First-principles data

## gas-phase dissociative ionization e⁻ + Zr(MeCp)2Me(OMe) → Zr(MeCp)2(OMe) + CH3⁺ + 2 e⁻
r2SCAN-D4//ωB97X-D3(BJ) results
remark: not checked against measurements
thermochemical threshold energy at 0 K: 12.46 eV

## adsorbate-free α-Al2O3(0001), ordered monolayer of the carboxylic acid C13H10O2 (R-COOH → RCOO* + H*, R = biphenyl-4-yl, H* on a surface anion), 3.41 molecules per nm², 2 per cell
rev-vdW-DF2 results
remark: this kind of calculation missed its lab check; such changes were mostly too negative
change in work function on coating (the step in the vacuum level, with no band bending): -1.33 eV

## fully NH-covered TiN(111), with NH on the N sites that continue the bulk lattice, Hf atom (in C6H18HfN3; bonded to 3 N, and to 3 N of the surface) of the adsorbed product of the step N-H* + Hf(NMe2)4 → N-Hf(NMe2)3* + HNMe2, coverage 1.08 per nm²
r2SCAN ΔSCF on r2SCAN+rVV10 geometries results
remark: not checked against measurements; an idealized termination; the product may have lower forms; less sure for a transition metal in a compound
core-level Hf 4f7/2 binding-energy shift (relative to Hf bonded to 4 N in gaseous Hf(NMe2)4, after adding the adsorbate-free surface's work function): -2.12 eV
initial-state part of the Hf 4f7/2 shift (relative to Hf bonded to 4 N in gaseous Hf(NMe2)4, after adding the adsorbate-free surface's work function): -0.37 eV
final-state (screening) part of the Hf 4f7/2 shift (relative to Hf bonded to 4 N in gaseous Hf(NMe2)4, after adding the adsorbate-free surface's work function): -1.75 eV

## C [Fd-3m], Sb on C's site, charge +1
r2SCAN + T-matrix results
remark: not checked against measurements
resonant phonon-scattering frequency: 6.6 THz

## aqueous species Ni(C2H4NO2)(H2O)4⁺, octahedral, triplet, ligand bound by 1 O on N and 1 carbonyl O, protonated at amide N; ligand, in any protonation state: acetohydroxamate
ωB97M-V/SMD//B3LYP-D4 with no outer waters results
remark: a structure keeps a stray imaginary mode
Wiberg bond order from Ni to the ligand's O on N: 0.23
Wiberg bond order from Ni to the ligand's carbonyl O: 0.20
Wiberg bond order from Ni to water: 0.15

## gas-phase reaction Ti(OiPr)4 + H2 → TiH(OiPr)3 + iPrOH
transition-state theory on PBE0-D3(BJ) results
remark: not checked against measurements; the saddle lies below the separated products
log10 of the rate per molecule in s⁻¹ under 100 Pa of the co-reactant (200 °C): -10.9
log10 of the rate per molecule in s⁻¹ under 100 Pa of the co-reactant (300 °C): -8.3
log10 of the rate per molecule in s⁻¹ under 100 Pa of the co-reactant (400 °C): -6.4

## adlayer of CO on the Si termination of Mo5Si3(110), 1.01 nm² cell
harmonic free energies on RPBE//rev-vdW-DF2 results
remark: not checked against measurements; rough, and ignores reactions
equilibrium coverage (200 °C, under 10 Pa of CO): 1.0 per nm²
equilibrium coverage (300 °C, under 10 Pa of CO): 0.0 per nm²
equilibrium coverage (400 °C, under 10 Pa of CO): 0.0 per nm²

## unimolecular decomposition of RuO2(g) to RuO(g) and O(g)
r2SCAN-D4//ωB97X-D3(BJ) results
remark: not checked against measurements
bond dissociation energy at 0 K: 5.16 eV